According to r2SCAN+rVV10, the band of the bend of OH bonded to Si (mixed with the C-C stretch of CH3 bonded to C; rock of CH3 bonded to C; 2 modes per cell) at the reacting site after the step O-SiMe3* + AlMe2(OiPr) → O-AlMe(OiPr)* + SiMe4 (earlier: SiMe3(NMe2) binds at O-H and loses NMe2 as HNMe2) on α-cristobalite SiO2(101) with 4.9 single silanols per nm² (1.6 nm² cell) (remark: not checked against measurements; the product may have lower forms) has an infrared intensity per cell for polarization perpendicular to the surface of 32 km/mol.